Q: What does scalar-relativistic MP2 give for an isolated pair of neutral Be and Fe atoms (lowest electronic state found, relative to the separate atoms) (remark: not checked against measurements)?
A: The pair potential V(r) at r = 0.8 Å is 43.49 eV, the pair potential V(r) at r = 0.9 Å is 25.85 eV, the pair potential V(r) at r = 1 Å is 15.71 eV, the pair potential V(r) at r = 1.1 Å is 10.15 eV, the pair potential V(r) at r = 1.2 Å is 6.523 eV and the pair potential V(r) at r = 1.3 Å is 3.776 eV.